Crystal; Symmetry; Case; Method; Remark; Result
the reaction CH3NH2* → CH3* + NH2* on Ni(111); -; -; RPBE//rev-vdW-DF2; -; "transition-state energy relative to the adsorbed reactant 2.02 eV; transition-state energy referenced to the vapour-phase reactant 1.56 eV"
glassy Sc2O3; -; one H2O molecule, at rest in the deepest energy well of a single cell, centered 1.58 Å from the closest atom of the undisturbed matrix, with a closest contact of 1.40 Å between H and O; r2SCAN+rVV10; "a learned potential made the glass; bonds of the glass change; for the intact gas, which may also react with the glass"; "maximum guest harmonic frequency in the frozen-host approximation 2550 1/cm; 2nd highest guest harmonic frequency in the frozen-host approximation 2130 1/cm; 3rd largest harmonic wavenumber of the guest species with the host immobilized 1560 1/cm; 4th highest harmonic eigenfrequency of the guest with the glass immobilised 1130 1/cm; 5th highest harmonic eigenfrequency of the guest with the glass immobilised 1060 1/cm; 6th highest harmonic eigenfrequency of the guest with the glass immobilised 890 1/cm"
bare Ru(0001) substrate; -; ordered monolayer of the amine C4H11N (R-NH2 → RNH2*, R = butyl), molecular coverage 4.54 nm⁻², 2 per periodic cell; rev-vdW-DF2; "this kind of calculation missed its lab check; such tilts were far too large"; mean chain tilt from the substrate normal 15 deg
c-BN; -; O(N), charge 0, spin 1/2, about Td symmetry, nucleus: B with 3 N at 1.53 Å and 1 O at 1.65 Å, with the most spin, mean of 4 alike; PBEsol on HSE06 geometries; "this charge is never the stable one; may not be the lowest state of this charge; not fully relaxed; the cell is far too small for this state"; "a_iso(¹¹B) 2.73 MHz; ¹¹B anisotropic hyperfine constant b (A∥ = a + 2b) 2.65 MHz; nuclear quadrupole coupling constant of ¹¹B 2.05 MHz; atomic spin population (Voronoi partitioning) 0.033 electrons"
clean platinum (111) surface; -; reaction HfCp2Me2 → Hf(C5H5)2Me* + Me* (HfCp2Me2 = bis(cyclopentadienyl)dimethylhafnium), in-plane cell area 1.07 nm²; RPBE//r2SCAN+rVV10; "r2SCAN+rVV10 missed its lab check on barriers; a lower path may exist; its electronic state is in doubt"; E_TS − E(separated reactants) 1.25 eV
Si_2O≡Si• defect near the interface of the Al-doped HfO2/SiO2/Si(001) stack; -; 0.5 Å into the Si from interface 4, the lower (001) face of Si against SiO2, Fermi level at the VBM of Si, against H2 molecules; HSE; "one site in one model; not checked against measurements"; "E_f from the H-passivated site, q = +1 1.11 eV; E_f from the H-passivated site, q = 0 1.38 eV; E_f from the H-passivated site, q = -1 2.51 eV"
a-In–Ga–Zn–O with cation ratio In:Ga:Zn = 1:3:6; -; "Ga atom (bonded to 4 O; 2.62 Å from the defect) at interstitial H (charge +1; as a hydroxyl; nearest metals Ga at 2.4 Å, Zn at 2.4 Å, Ga at 2.6 Å, In at 2.9 Å and Ga at 3.1 Å)"; LAK on r2SCAN geometries; "such values missed their lab check; a learned potential made the glass"; C_Q(⁷¹Ga) -16.2 MHz
pristine (100) surface of TiN; -; reaction WCl5 → WCl4* + Cl*, 1.16 nm² slab cell, gas phase at 10 Pa; transition-state theory on r2SCAN+rVV10; "this method missed its lab check on sticking probabilities; the product can fall back, so it assumes a further step that takes 1 s"; "log10 of the site-normalised net rate (s⁻¹) at 150 °C, parallel reactions not considered 1.2; log10 of the site-normalised net rate (s⁻¹) at 250 °C, parallel reactions not considered 1.2; log10 of the site-normalised net rate (s⁻¹) at 350 °C, parallel reactions not considered 1.0; log10 of the site-normalised net rate (s⁻¹) at 450 °C, parallel reactions not considered 1.0"
AlMe2Cl adsorbed on β-Si3N4(0001) with 6.0 F and 6.0 NH per nm²; -; coverage 0.67 per nm², intact; HSE06-D3//r2SCAN+rVV10; not checked against measurements; adsorption energy relative to half a free dimethylaluminum chloride molecule, [AlMe2Cl]2 -0.26 eV
gas-phase reaction AlMe2Cl + H2O → AlMeCl(OH) + CH4; -; -; transition-state theory on CCSD(T)//PBE0-D3(BJ); "not checked against measurements; the reactants first form a complex; the barrier from the reactants' complex may be much higher"; "decadic logarithm of the rate per molecule (s⁻¹) at T = 200 °C with 100 Pa of the co-reactant 2.9; decadic logarithm of the rate per molecule (s⁻¹) at T = 300 °C with 100 Pa of the co-reactant 2.8; decadic logarithm of the rate per molecule (s⁻¹) at T = 400 °C with 100 Pa of the co-reactant 2.8"
aqueous-phase reaction of HF2⁻ with the hydrogen-terminated Si10 cage that cleaves the Si(OH)F-Si bond at an edge site representing the (100) surface; -; 1 M etchant, 3 more waters treated explicitly, associative channel; r2SCAN-D4/SMD//B3LYP-D4; this method missed its lab check; relative free energy of the product complex (PC) at 25 °C, with the sum of the isolated reactants set to zero -100.1 kJ/mol
amorphous In-Ga oxide (In:Ga = 3:1); -; "O atom (bonded to 2 In and 1 Ga; 3.91 Å from the defect) at interstitial H (charge -1; as H on metal; nearest metals In at 1.8 Å, In at 2.0 Å, Ga at 3.3 Å, Ga at 3.4 Å and Ga at 3.5 Å)"; LAK on r2SCAN geometries; "such values missed their lab check; a learned potential made the glass; usually not the lowest form at this charge; includes a lasting rearrangement of the glass"; ¹⁷O quadrupolar coupling constant C_Q 4.79 MHz
MoN; Pnma; dissolved Ag, rich limits set by the pure elements or spontaneous vacancies, ignoring other compounds; PBEsol on r2SCAN geometries; "the same calculation in r2SCAN missed its lab check; the perfect host can distort, which makes this less sure; this route is in doubt"; "Mo-rich equilibrium activation enthalpy of diffusion via V_Mo, with its most stable site as the zero of energy 3.82 eV; equilibrium activation energy for diffusion by the Mo vacancy mechanism, relative to its most stable site (N-rich limit) 2.75 eV"
a-In–Ga–Zn–O with cation ratio In:Ga:Zn = 2:1:3; -; "O atom (bonded to 1 Ga and 2 Zn; 2.82 Å from the defect) at an O vacancy holding one H (charge +1; as H on metal; the missing O was bonded to 2 In, 1 Ga and 1 Zn; nearest metals In at 2.1 Å, In at 2.3 Å, Ga at 2.3 Å, Zn at 3.0 Å and Zn at 3.4 Å)"; HSE06 on r2SCAN geometries; "such values missed their lab check; a learned potential made the glass"; ¹⁷O quadrupolar coupling constant C_Q 2.26 MHz
wurtzite-type GaN with boron substituted on 4.17% of the cation sites; -; (0001) growth plane, +1% biaxial strain, disorder represented by a single quasi-random Ga46B2N48 supercell; GGA-PBEsol; not checked against measurements; piezoelectric coupling coefficient k_t^2 1.8 %
the gas-phase ion-pair formation e⁻ + SiCpH3 → SiH3⁺ + Cp⁻ + e⁻; -; -; B2GP-PLYP-D3(BJ)//ωB97X-D3(BJ); not checked against measurements; thermochemical onset at 0 K 9.18 eV
excess Si atom in non-crystalline TiN; -; initial guess: largest voids, structure relaxed, mean across sites; RPBE on r2SCAN geometries; "the same calculation in r2SCAN missed its lab check; a learned potential made the glass; the glass settled further at some sites; single hops understate the barrier to diffusion"; "activation energy of the lowest-barrier elementary jump 1.69 eV; solution energy at the transition state of the lowest-barrier hop (bulk Si reference) 2.33 eV"
O-site vacancy at the (010)-plane 180° domain wall in Pca2₁ orthorhombic Hf0.5Zr0.5O2; -; tetragonal pattern maintained, in-register polar layers, cation planes alternating along the c axis, defect charge +1, position (0.25, 0.75, 0.25) in nonpolar parent coordinates, O site with CN = 3, DW area per defect 53 Å²; PBEsol on r2SCAN+rVV10 geometries; "not checked against measurements; uncorrected for its images' field, which can attract the wall"; unsigned energy difference of the defect between the two domains 0.024 eV
one palladium atom on free-standing monolayer 1H-MoTe2 with one molybdenum vacancy; -; -; rev-vdW-DF2 on r2SCAN+rVV10 geometries; "not checked against measurements; a trap on the path costs more to leave; leaving the opening costs more"; out-of-plane migration barrier through the layer from the landing site 0.18 eV
bare, unpassivated (10-10) AlN; -; "Cl atom (in BCl2; bonded to B) of reacted BCl3 (split into BCl2 (on Al and N) and Cl (on Al)), θ = 1.08 nm⁻²"; r2SCAN ΔSCF on r2SCAN+rVV10 geometries; "its lab check passed, but had no case like this; other products may be lower"; Cl 2p3/2 core-level binding energy (CLBE, from the surface's pre-adsorption vacuum level, aligned to one measured peak) 206.27 eV
gaseous Al(NMe2); -; name: (dimethylamido)aluminium; binary-encounter-Bethe (BEB) theory on Hartree-Fock orbitals with an ωB97M-V threshold; not checked against measurements; "total ionization cross section at an incident electron energy of 70 eV 11.2 Å²; total ionization cross section at an incident electron energy of 100 eV 10.7 Å²; total ionization cross section at an incident electron energy of 200 eV 8.18 Å²; total ionization cross section at an incident electron energy of 500 eV 4.68 Å²; total ionization cross section at an incident electron energy of 1000 eV 2.81 Å²"
4H-SiC; -; La(C), lattice site of multiplicity 2 and Wyckoff letter b, bonded to 4 Si, bond lengths averaging 1.88 Å; r2SCAN with HSE06 band edges; "less sure for a partly filled d or f shell; a charge may not be stable; the host's gap may be too narrow; this method missed its lab check"; "E(2+/+) - E_VBM 1.78 eV; E_CBM - E(2+/+) 1.35 eV; E(+/0) - E_VBM 2.00 eV; E_CBM - E(+/0) 1.14 eV"
single oxygen vacancy flanked by 2 N that substitute for 2 O, near the interface of amorphous Al2O3 on amorphous InGaZnO4; -; 1.2 Å into the a-Al2O3 from interface 1; HSE; "one site in one model; this method missed its lab check"; isotropic part of the 14N hyperfine tensor at the atom with the largest spin, charge state +2 14.7 MHz
Ni substituting for Si at the Σ3 (111)[1-10] symmetric tilt boundary in fluorite NiSi2; -; lowest-energy site, one antisite per 0.88 nm²; r²SCAN; -; "nearest-neighbor Ni-Ni separation around the Ni antisite 2.41 Å; shortest Ni-Si interatomic distance around the antisite 2.45 Å; AIM charge of the Ni antisite -0.05 e; Voronoi cell volume of the Ni antisite atom 13.3 Å3"